Calculated properties

Formula & Symmetry & Case & Theory & Remark & Result \\
\hline
low-density a-InGaZnO4 model with ρ = 5.53 g·cm⁻³ & - & In atom (neighbours O at 2.06, 2.13, 2.17, 2.23, 2.24 and 2.34 Å; nearest metal Ga at 2.84 Å; 5.05 Å from the defect) at an O vacancy holding one H (charge 0; as H on metal; the missing O was bonded to 1 In, 1 Ga and 1 Zn; nearest metals Zn at 1.8 Å, In at 2.4 Å, Ga at 2.8 Å, In at 3.2 Å and Zn at 3.4 Å) & HSE06 on r²SCAN geometries & a learned potential made the glass; it may ionize in a larger cell; this form is never the stable one in HSE06 & Ns↑ − Ns↓ in the atom's PAW sphere 0.003 electrons; spin-up minus spin-down p occupancy of the atom's PAW sphere 0.000 electrons; nd↑ − nd↓ in the atom's PAW sphere 0.000 electrons \\
Mo & Im-3m & Cl_i migration, HCl and H2 partial pressures of 1 bar each, dilute-solution approximation, compound formation neglected & r²SCAN + harmonic transition-state theory & not checked against measurements & base-10 logarithm of the permeability in atoms per meter per second at 100 °C -81.8; base-10 logarithm of the permeability in atoms per meter per second at 400 °C -37.8; base-10 logarithm of the permeability in atoms per meter per second at 800 °C -17.3 \\
OH-terminated α-cristobalite SiO2(101) bearing 4.9 single Si–OH groups per square nanometer & - & reacted Al(NMe2)3 (turned into C6H19AlN3 (with H from the slab, on O)), at a coverage of 0.61/nm² & r²SCAN on r²SCAN+rVV10 geometries & other products may be lower & ΔE_vac relative to the adsorbate-free surface -0.83 eV \\
ion-pair production in the gas phase (e + COBr2 → CBr2⁺ + O⁻ + e) & - & - & ωB97M-V//ωB97X-D3(BJ) & not checked against measurements & 0 K thermochemical threshold energy 14.64 eV \\